PET-MAD-S 1.6 (machine-learned potential) predicts that Ba4Y2ScInSe10 [#8] has a volume of 30 Å³ per atom.